| Compound | Symmetry | Method | Result |
|---|---|---|---|
| YPdSb2 | P4/nmm | DFT (r2SCAN) | unscreened plasma energy of free electrons 4.63 eV; least unscreened plasma energy over polarisations 2.91 eV; lowest plasmon 14.90 eV; plasmonic quality −ε1/ε2 at 633 nm 0.52; sunlight absorbed by an opaque piece 37 %; daylight through a 10 nm film 40 % |
| Y4GeSe2S | P2/m, #10 | DFT (r2SCAN) | elastic constant (C44) 67.5 GPa; elastic constant (C55) 67.7 GPa; elastic constant (C66) 53.7 GPa; elastic constant (C15) -22.5 GPa; elastic constant (C25) 21.4 GPa; elastic constant (C35) 0.5 GPa |
| intermetallic Ba2Cu2Sn | C2/c, #15 | DFT (r2SCAN) | field gradient Vzz (Ba) 8.40 ×10²¹ V/m²; field gradient's asymmetry (Ba) 0.47; quadrupole coupling size (Ba) 47.9 MHz; highest NQR line (Ba) 24.8 MHz; field gradient Vzz (Cu) 9.01 ×10²¹ V/m²; field gradient's asymmetry (Cu) 0.41 |
| Gd5Ru19P12 (gadolinium ruthenium phosphide) | P-62m, #189 | DFT (r2SCAN) | mean Bader basin volume (Gd) 15.6 Å³; mean Bader basin volume (Ru) 15.4 Å³; mean Bader basin volume (P) 13.7 Å³ |